Computed values

[r²SCAN] amorphous InGaO_x (In/Ga = 2/1), In atom (bonded to 7 O; 3.61 Å from the defect) at interstitial H (charge -1; as H on metal; nearest metals Ga at 1.7 Å, In at 2.2 Å, In at 2.8 Å, Ga at 2.9 Å and Ga at 3.1 Å) (remark: not checked against measurements; a learned potential made the glass; the structure isn't a minimum in HSE06; usually not the lowest form at this charge; without the cell's charged background, about 0.2 eV higher per unit of positive charge; with the core hole its sign may differ): initial-state ΔBE(In 1s) vs. the In mean in the defect-free film = 0.31 eV, initial-state contribution to the In 1s binding energy shift, referenced to the same atom with no defect present = 0.03 eV